First-principles data

FeCo4Al3 in P4/mmm / r²SCAN / bulk modulus B0: 192 GPa
Fe3Ni13 in P-6m2 / r²SCAN / mass per unit volume: 8.97 g/cm^3 / energy above the convex hull of competing phases: 20 meV per atom / E_coh: 4.73 eV atom⁻¹ / total density of states (TDOS) at EF: 0.74 per eV per atom
monoclinic CTeO5 in C2/c, no. 15 / r²SCAN+rVV10 / heat of formation: -1.0 eV atom⁻¹
Ta4B3 in I-43d / r²SCAN / mass per unit volume: 14.19 g/cm^3 / energy above the convex hull of competing phases: 216 meV per atom / E_coh: 7.77 eV atom⁻¹ / total density of states (TDOS) at EF: 0.40 per eV per atom
Na3MoF6 in P21/c / r²SCAN (remark: the magnetic order is undecided) / maximum on-site magnetic moment: 1.70 μB / net magnetization: 0.27 T / energy of the lowest non-ferromagnetic order relative to the ferromagnetic state: 0.0 meV per magnetic atom
orthorhombic MnPd4B (manganese palladium boride) in Cmmm, no. 65, double counting: fixed, bands: r2scan, kelvin: 600 / r²SCAN+DMFT at 600 K with a fixed double counting / relative DMFT spectral weight of the magnetic ions at the poorer gap edge (taken as 0 for no gap or a gap set by a wide band): 0.00 % / average long-lived magnetic moment of the Mn atoms from DMFT: 4.25 μB
monoclinic Fe3CoAs4 (iron cobalt arsenide) in Pm, no. 6 / r²SCAN (remark: the magnetic order is undecided) / maximum on-site magnetic moment: 2.24 μB / net magnetization: 0.00 T / spin polarization ratio at the Fermi energy (absolute value): 0.00 % / energy of the lowest non-ferromagnetic order relative to the ferromagnetic state: -109 meV per magnetic atom
bct5 Si in I4/mmm, no spin / r²SCAN / mass per unit volume: 2.67 g/cm^3 / E_coh: 4.30 eV atom⁻¹ / total density of states (TDOS) at EF: 0.297 per eV per atom [lab value: Si (diamond, Fd-3m): cohesive energy 4.64 eV per atom; Si (phase not stated): density 2.33 g/cm³ (p+ diffused layer)]
Zn3In2O4 in R-3m / r²SCAN / mass per unit volume: 6.35 g/cm^3 / energy above the convex hull of competing phases: 20 meV per atom / E_coh: 3.70 eV atom⁻¹ / total density of states (TDOS) at EF: 0.08 per eV per atom
Fe2Si4O11 in P-1 / r²SCAN+U+rVV10 / maximum on-site magnetic moment: 3.66 μB / net magnetization: 0.00 T / energy of the lowest non-ferromagnetic order relative to the ferromagnetic state: -207 meV per magnetic atom
tetragonal intermetallic TaWOs4Al2 in P4/mmm, no. 123, (112) facet / r²SCAN / E_surf: 2.7 J/m^2
Sc5Ge2 in Pmc21 / r²SCAN / total magnetic moment per atom: 0.0 μB per atom
monoclinic NiGaO3 (nickel gallium oxide) in P21/c, no. 14 / r²SCAN+U / maximum on-site magnetic moment: 1.56 μB / net magnetization: 0.25 T / energy of the lowest non-ferromagnetic order relative to the ferromagnetic state: 6 meV per magnetic atom
AgCrO4 in P4/n / r²SCAN+U / heat of formation: -1.1 eV atom⁻¹
Y2ZnGeO6 in Fddd / r²SCAN / computed bandgap: 2.9 eV
orthorhombic Zr3N4 (zirconium nitride) in Pnma, no. 62 / r²SCAN / heat of formation: -1.6 eV atom⁻¹